First-principles data

[PW91] Bi2Sb2Se3Te3, isolated sheet: E_vac − E_CBM = 4.78 eV
[DFT-LDA] indium(III) nitride, (11-20) face, 3.5 Å thick film: E_vac − E_CBM = 4.70 eV; vs measured: InN (P63mc): electron affinity = 5.8 eV